We ran r2SCAN on r2SCAN+rVV10 geometries on a surface Ti atom (bonded to 6 Si, and to F and N of the adsorbate; 0.1 Å above the adsorbate-free surface's top heavy atom) beside reacted NF3 (split into N (on Si and Ti), F (on Si) and 2 × F (on Ti)) on pristine (001) facet of C54-type TiSi2 (coverage 0.64 per nm²) (remark: the thin slab distorts; the surface is metastable, as it has a lower form; other products may be lower) and found that its initial-state Bader charge of Ti (no core hole) is 1.57 e and its Bader charge of Ti with the core hole (hole charge included) is 1.17 e.

We ran r2SCAN meta-GGA on W on Ti's site in rutile TiO2 [P42/mnm] (charge +2, atom: Ti with 6 O at 1.87 to 2.06 Å, 3.0 Å from the defect) and found that its ground-state partial charge on titanium from Bader analysis is 2.33 e and its Δq_Bader(Ti) relative to the pristine bulk is -0.01 e.

When brittle cleavage along a (0001) sheet of Ti solutes occupying Ru lattice sites in hexagonal Ru [P6_3/mmc, no. 194] (3.95 Ti per nm² or 1 per 4 primitive cells of the plane, neutral cell, cut between atomic planes 2.13 Å apart, with Ti in the crystal before cleaving) is calculated with r2SCAN meta-GGA, the net Bader charge of titanium is 1.44 e, the closest Ti-Ru contact is 2.681 Å and the elongation along the sheet normal is 0.01 Å.

When a surface Ti atom (bonded to 5 N, and to Cl of the adsorbate; 0.1 Å below the adsorbate-free surface's top heavy atom; one of 4 alike) beside intact adsorbed SiCl4 on clean TiN(100) (coverage 0.86 per nm²) is calculated with r2SCAN on r2SCAN+rVV10 geometries (remark: at best metastable, as a reacted form is lower), the initial-state Bader charge of Ti (no core hole) is 1.82 e and the Bader charge of Ti with the core hole (hole charge included) is 1.44 e.